Computed values

| crystal | symmetry | theory | theoretical band gap [eV] |
|---|---|---|---|
| BrCl<sub>3</sub>CsGeRb | No. 44 | HSE06 hybrid DFT | 1.95 |